DFT results

Na2TlAs (010) surface in P21/m, No. 11, 11.3-Å-thick slab by r²SCAN+D4 => E_surf 0.46 J/m2
PdAu2Zn6 (100) surface in C2/m, No. 12, 4.2-Å-thick slab by PBEsol => E_surf 1.29 J/m2
Mg8Pd2Sn3 in Cmmm, neutral Mg vacancy (9-fold site), 26-atom cell by LDA => DOS near EF (about ±0.4 eV) 0.350 states/eV per atom
GaSnBi, film with its surfaces parallel to the (110) planes, t ≈ 12 Å, outermost Ga atoms replaced with Zn by PBEsol => electron work function 4.16 eV
Sc3Al3N2O6 in C2/m, No. 12 by r²SCANh => calculated maximum bandgap in the neighbourhood of the Fermi energy 4.171 eV, calculated E_LUMO − E_HOMO 4.171 eV
GaAl6P4As3 in R3m, neutral Al vacancy (site 3 of 6), 42-atom cell by M08-SO (remark: doubtful: the moment doesn't fit the electron count, so bands are partly filled on this k-mesh) => calculated maximum bandgap in the neighbourhood of the Fermi energy 0.700 eV, calculated E_LUMO − E_HOMO 0.000 eV, net μ_spin per cell 1.5 Bohr magnetons, largest atomic spin magnetic moment 0.285 Bohr magnetons
Ba3Ru2ZnO9 in P-3m1, No. 164 by SevenNet-0 (machine-learned potential) => mean atomic volume 13.7 Å³/atom
Ca5Mg in P-6m2, No. 187 by PBEsol => DOS near EF (about ±0.4 eV) 1.232 states/eV per atom